{"compound": "wurtzite gallium mononitride", "system": "B_Ga-Fe_Ga, charge +1, spin 3, about C1 symmetry, nucleus: Ga with 4 N at 1.93 to 1.94 Å, 4.49 Å from the atom with the most spin", "method": "DD-PBE0 on HSE06 geometries", "remark": "a state with opposed spins is lower; not HSE06's ground state", "e²qQ/h for ⁶⁹Ga [MHz]": 12.3, "spin density integrated over the atom's Voronoi cell [electrons]": -0.004}